{"formula": "IrAl", "sg": "Pm-3m", "case": "Ru on Al's site at the antiphase boundary on (110), with a shift of 1/2[1-11], after sliding sideways from the ideal structure", "xc": "RPBE on r2SCAN geometries", "remark": "not checked against measurements; the guest's magnetic state differs between sites", "segregation energy at the site closest to the fault plane (negative = bound) [eV]": -0.575}
{"formula": "hexagonal aluminum nitride", "sg": "P6_3mc", "case": "bismuth on the nitrogen site at the (10-10) inversion domain boundary (IDB*), defect charge of 0", "xc": "PBEsol on r2SCAN geometries", "remark": "not checked against measurements", "segregation energy at the site closest to the fault plane (negative = bound) [eV]": 0.170, "E_seg at the most stable site near the fault, negative for binding [eV]": -0.057}
{"formula": "hexagonal ruthenium", "sg": "P6_3/mmc", "case": "Al_Ru at the (0001) I2 stacking fault", "xc": "r2SCAN", "remark": "not checked against measurements; the reference site may not be converged", "segregation energy at the site closest to the fault plane (negative = bound) [eV]": -0.413}
{"formula": "cubic ruthenium aluminide", "sg": "Pm-3m", "case": "Ti_Ru at the (112) APB, fault vector 1/2[11-1], slid laterally off the ideal configuration", "xc": "RPBE on r2SCAN geometries", "remark": "not checked against measurements", "segregation energy at the site closest to the fault plane (negative = bound) [eV]": -1.009}
{"formula": "cubic hafnium nitride", "sg": "Fm-3m", "case": "Ru substituting for Hf at the cation-centred (111) coherent twin boundary", "xc": "PBEsol on r2SCAN geometries", "remark": "not checked against measurements; the reference site may not be converged; a lower structure may be missing", "segregation energy at the site closest to the fault plane (negative = bound) [eV]": -0.358}
{"formula": "cubic iridium", "sg": "Fm-3m", "case": "Te_Ir at the (111) intrinsic stacking fault", "xc": "RPBE on r2SCAN geometries", "remark": "not checked against measurements", "segregation energy at the site closest to the fault plane (negative = bound) [eV]": -0.308}
{"formula": "cubic rhodium aluminide", "sg": "Pm-3m", "case": "Al_Rh at the (110) APB, fault vector 1/2[1-11], slid laterally off the ideal configuration", "xc": "r2SCAN", "remark": "not checked against measurements", "segregation energy at the site closest to the fault plane (negative = bound) [eV]": -1.397}
{"formula": "cubic silicon", "sg": "Fd-3m", "case": "Si-site In at the (111) ESF, charge state 0, with its electron or hole retained, as under heavy doping", "xc": "PBEsol on rescaled r2SCAN geometries (VASP)", "remark": "not checked against measurements", "segregation energy at the site closest to the fault plane (negative = bound) [eV]": -0.085, "E_seg at the most stable site near the fault, negative for binding [eV]": -0.114}
{"formula": "GaN", "sg": "P63mc", "case": "Si on N's site at the extrinsic stacking fault on (0001), charge -1", "xc": "PBEsol on r2SCAN geometries", "remark": "not checked against measurements", "dopant segregation energy at the site closest to the fault plane, taken from the side of the polar fault with the lower dopant energy, negative values meaning segregation is favored [eV]": -0.004, "minimum segregation energy over sites near the planar fault, for the side of the polar fault on which the defect has the lower energy, negative if bound to the fault [eV]": -0.041}
{"formula": "cubic indium antimonide", "sg": "F-43m", "case": "Y_In at the (111) intrinsic stacking fault, defect charge of 0", "xc": "r2SCAN (VASP)", "remark": "not checked against measurements", "segregation energy at the site closest to the fault plane (negative = bound) [eV]": -0.110, "change in the fault energy per 1% of sites (of the In sites, estimated for a dilute random solution) [mJ/m²]": -1.8}
{"formula": "substitutional C at the Ta site 0.8 Å below the Si-terminated TaSi2(10-12) surface", "case": "optimized geometry has C off its nominal site", "xc": "r2SCAN+rVV10 on rescaled rev-vdW-DF2 geometries", "remark": "the same calculation in rev-vdW-DF2 missed its lab check on pure metals; metastable, as a structure with a displaced host atom lies over 1 eV lower; reference state: a host atom moved far off its site; reference state: metastable, as the impurity lies lower away from the site", "ΔE_seg (this site minus the equivalent site at 4.2 Å depth) [eV]": -1.53}
{"formula": "GaSb", "sg": "F-43m", "case": "interstitial He at the antiphase boundary on (110), charge 0", "xc": "PBEsol on rescaled r2SCAN geometries (VASP)", "remark": "not checked against measurements", "segregation energy for the most stable site in the planar fault, with negative values meaning binding [eV]": 0.031, "E_seg at the most stable site near the fault, negative for binding [eV]": -0.004}